DFT results

Calculations on Hf$_2$TiO in Cc with HSE06 yield a D(E) averaged from about 0.2 eV below to about 0.2 eV above E$_F$ of 0.237 states/eV per atom, a G$_H$ of 80.14 GPa, a VRH-averaged elastic modulus E of 206.0 GPa, a VRH Poisson's ratio of 0.285, a v$_L$ (polycrystal) of 4.942 km/s and a speed of sound (shear waves, polycrystal) of 2.711 km/s. With PBEsol, we obtain for Mg$_3$NbAu$_4$ in P4/mmm (+1% biaxial strain in the (001) plane) (remark: doubtful: the k-mesh, or the interpolation on it, may be too coarse) a D(E) averaged from about 0.2 eV below to about 0.2 eV above E$_F$ of 0.412 states/eV per atom. Calculations on Ca$_2$YTe$_3$ in P$\bar{3}$m1 with r2SCAN+D3(BJ)-ATM yield a D(E) averaged from about 0.2 eV below to about 0.2 eV above E$_F$ of 0.275 states/eV per atom. Calculations on Ti$_2$Ni$_4$ZnAl in P$\bar{3}$m1 (on the lattice of Hf2Ni4ZnAl) with r2SCAN-L yield a D(E) averaged from about 0.2 eV below to about 0.2 eV above E$_F$ of 0.830 states/eV per atom. Calculations on YFeO$_3$ (yttrium orthoferrite) in R$\bar{3}$c with PBEsol yield a D(E) averaged from about 0.2 eV below to about 0.2 eV above E$_F$ of 0.678 states/eV per atom, a degree of spin polarisation around E$_F$ of -66.79 % and a maximum atom-resolved spin moment of 2.399 μB. Calculations on TaMnIrNi in Pmmm (on the lattice of VMnIrNi) with PBEsol yield a D(E) averaged from about 0.2 eV below to about 0.2 eV above E$_F$ of 0.687 states/eV per atom, a Fermi-surface average of v$_F$ of 3.744 10⁵ m/s, a degree of spin polarisation around E$_F$ of 3.66 %, a maximum atom-resolved spin moment of 1.260 μB, an E$_{MCA}$ (positive: easy axis, negative: easy plane) of -0.166 meV/atom and a MCA energy density (+ easy axis, − easy plane) of -2.218 MJ/m³. With LDA, we obtain for Sc$_5$Ag$_4$Zn in P4/mmm (-3% uniaxial strain along [110]) a D(E) averaged from about 0.2 eV below to about 0.2 eV above E$_F$ of 0.932 states/eV per atom. With r2SCAN+SOC, we obtain for LaPdSi$_2$ in Cmcm a D(E) averaged from about 0.2 eV below to about 0.2 eV above E$_F$ of 0.370 states/eV per atom. Calculations on purple plague (AuAl$_2$) in Fm$\bar{3}$m (+3% shear strain between [001] and [110]) with r²SCAN yield a D(E) averaged from about 0.2 eV below to about 0.2 eV above E$_F$ of 0.293 states/eV per atom, a Fermi-surface average of v$_F$ of 11.01 10⁵ m/s, an E$_{strain}$ of 2.428 meV/atom and a stress in shear of 1.541 GPa. Calculations on TaNb$_2$Cr$_2$N$_5$ in Imm2 with r²SCAN yield a D(E) averaged from about 0.2 eV below to about 0.2 eV above E$_F$ of 0.414 states/eV per atom, a degree of spin polarisation around E$_F$ of 3.23 % and a maximum atom-resolved spin moment of 2.614 μB. With r²SCAN, we obtain for NpRh$_2$Ge$_2$ in I4/mmm (+1.5% uniaxial strain along [001]) a D(E) averaged from about 0.2 eV below to about 0.2 eV above E$_F$ of 0.487 states/eV per atom, a degree of spin polarisation around E$_F$ of 14.97 %, a maximum atom-resolved spin moment of 3.973 μB, an E$_{strain}$ of 1.691 meV/atom and a uniaxial stress (+ tensile, − compressive) of 2.066 GPa. Calculations on PtAgCu2 in P2/m with vdW-DF3-opt1 yield a D(E) averaged from about 0.2 eV below to about 0.2 eV above E$_F$ of 0.337 states/eV per atom and a Fermi-surface average of v$_F$ of 7.397 10⁵ m/s. With WC, we obtain for Mo$_3$Co$_2$NiSi$_3$ in P3m1 (-2% uniaxial strain along [1-100]) a D(E) averaged from about 0.2 eV below to about 0.2 eV above E$_F$ of 0.592 states/eV per atom. Calculations on Ni$_5$Cu in P$\bar{6}$m2 (+1.5% biaxial strain in the (0001) plane, other dimensions held) with LDA yield a D(E) averaged from about 0.2 eV below to about 0.2 eV above E$_F$ of 1.721 states/eV per atom, a degree of spin polarisation around E$_F$ of -77.29 %, a maximum atom-resolved spin moment of 0.636 μB, an E$_{MCA}$ (positive: easy axis, negative: easy plane) of -0.007 meV/atom, a MCA energy density (+ easy axis, − easy plane) of -0.111 MJ/m³ and a local orbital moment on the most magnetic species of 0.045 μB. With r²SCAN, we obtain for Rb2PdPtO4 in Amm2 a D(E) averaged from about 0.2 eV below to about 0.2 eV above E$_F$ of 0.726 states/eV per atom. With SCAN+rVV10, we obtain for TiWMoCo in Imm2 a D(E) averaged from about 0.2 eV below to about 0.2 eV above E$_F$ of 0.742 states/eV per atom, a Fermi-surface average of v$_F$ of 4.164 10⁵ m/s, a degree of spin polarisation around E$_F$ of 21.07 % and a maximum atom-resolved spin moment of 1.520 μB. Calculations on SrCd$_3$Al$_2$ in P6/mmm (on the lattice of SrAg3Al2) with LDA yield a D(E) averaged from about 0.2 eV below to about 0.2 eV above E$_F$ of 0.322 states/eV per atom. With r²SCAN, we obtain for InBi (indium bismuthide) in P$\bar{6}$m2 (remark: doubtful: the k-mesh, or the interpolation on it, may be too coarse) a D(E) averaged from about 0.2 eV below to about 0.2 eV above E$_F$ of 0.513 states/eV per atom. With MS-B86bl, we obtain for CuIrNiAl in Pmmm a D(E) averaged from about 0.2 eV below to about 0.2 eV above E$_F$ of 0.430 states/eV per atom and a Fermi-surface average of v$_F$ of 3.910 10⁵ m/s. With HSE06, we obtain for Rh$_3$AgCu$_2$Al$_2$ in Pmmm a D(E) averaged from about 0.2 eV below to about 0.2 eV above E$_F$ of 0.221 states/eV per atom, a G$_H$ of 79.57 GPa, a VRH-averaged elastic modulus E of 207.7 GPa, a VRH Poisson's ratio of 0.305, a v$_L$ (polycrystal) of 5.542 km/s and a speed of sound (shear waves, polycrystal) of 2.934 km/s. With PBEsol, we obtain for AgSb2PSe2 in I-4m2 (on the lattice of AgIn2PSe2) a D(E) averaged from about 0.2 eV below to about 0.2 eV above E$_F$ of 0.463 states/eV per atom. With LDA, we obtain for Gd3Si2 in P4/mbm a D(E) averaged from about 0.2 eV below to about 0.2 eV above E$_F$ of 0.959 states/eV per atom, a degree of spin polarisation around E$_F$ of -2.22 % and a maximum atom-resolved spin moment of 7.074 μB. With TM, we obtain for Cd2 Ir4 Mo1 W1 in P4/mmm, tetragonal a D(E) averaged from about 0.2 eV below to about 0.2 eV above E$_F$ of 0.530 states/eV per atom. With r2SCAN+rVV10, we obtain for ZrV2SeS5 in Cm a D(E) averaged from about 0.2 eV below to about 0.2 eV above E$_F$ of 0.408 states/eV per atom, a degree of spin polarisation around E$_F$ of 86.42 % and a maximum atom-resolved spin moment of 1.252 μB. Calculations on TaRhCo$_4$ in F$\bar{4}$3m with r²SCAN yield a D(E) averaged from about 0.2 eV below to about 0.2 eV above E$_F$ of 1.034 states/eV per atom, a degree of spin polarisation around E$_F$ of -56.01 % and a maximum atom-resolved spin moment of 1.880 μB. Calculations on IrCo$_8$ in I4/mmm with PBEsol+SOC yield a D(E) averaged from about 0.2 eV below to about 0.2 eV above E$_F$ of 1.306 states/eV per atom, a maximum atom-resolved spin moment of 1.593 μB and a magnitude of the largest atomic orbital magnetic moment of 0.076 μB. Calculations on In3BP4 in R-3m (at 6 GPa) with LDA (VWN) yield a D(E) averaged from about 0.2 eV below to about 0.2 eV above E$_F$ of 0.406 states/eV per atom. With PBEsol, we obtain for Li$_8$Cu in I4/mmm (+1% biaxial strain in the (100) plane) a D(E) averaged from about 0.2 eV below to about 0.2 eV above E$_F$ of 0.470 states/eV per atom, an E$_{strain}$ of 0.204 meV/atom and a half-trace of the in-plane stress tensor (compression negative) of 0.360 GPa. Calculations on CrCoPd6 in P4/mmm with LDA (remark: not the ground state) yield a D(E) averaged from about 0.2 eV below to about 0.2 eV above E$_F$ of 1.911 states/eV per atom, a degree of spin polarisation around E$_F$ of -9.52 % and a maximum atom-resolved spin moment of 2.698 μB. Calculations on Y$_2$BiO$_2$ in I4/mmm (+3.6% uniaxial strain along [100], other dimensions held) with LDA yield a D(E) averaged from about 0.2 eV below to about 0.2 eV above E$_F$ of 0.125 states/eV per atom and a uniaxial stress (+ tensile, − compressive) of 4.931 GPa. With r²SCAN, we obtain for PbZn2SnSe4 in Pmmm a D(E) averaged from about 0.2 eV below to about 0.2 eV above E$_F$ of 0.194 states/eV per atom. With rev-vdW-DF2, we obtain for GeSi$_4$C in Imm2 (+2.4% uniaxial strain along [010]) a D(E) averaged from about 0.2 eV below to about 0.2 eV above E$_F$ of 0.029 states/eV per atom.